Within transition-state theory on HSE06-D3(BJ)//r2SCAN+rVV10 (no better than guessing on published processes), the initial uptake of SiH4 with no inhibitor on Cl/Si(100)-(2×1) (1 Cl per dimer atom) vs a-SiO2 (OH density 4.1 nm⁻²) (precursor pressure of 10 Pa) (remark: r2SCAN+rVV10 missed its lab check on sticking probabilities; first steps on ideal surfaces, not a film's selectivity; one patch of a glass that a learned potential made; the limits are for a further step that takes 1 s or no time; the slab has a lower form; this approach missed its lab check on selectivity) is found to have a lower bound for the base-10 logarithm of the ratio of uptake rates on Cl-passivated Si versus SiO2 at 400 °C of -8.1, a lower bound for the base-10 logarithm of the ratio of uptake rates on Cl-passivated Si versus SiO2 at 500 °C of -8.7, a lower bound for the base-10 logarithm of the ratio of uptake rates on Cl-passivated Si versus SiO2 at 600 °C of -9.2, an upper bound on log₁₀[r_uptake(Cl-terminated Si)/r_uptake(SiO2)] at T = 400 °C of -1.3, an upper bound on log₁₀[r_uptake(Cl-terminated Si)/r_uptake(SiO2)] at T = 500 °C of -1.0 and an upper bound on log₁₀[r_uptake(Cl-terminated Si)/r_uptake(SiO2)] at T = 600 °C of -0.8.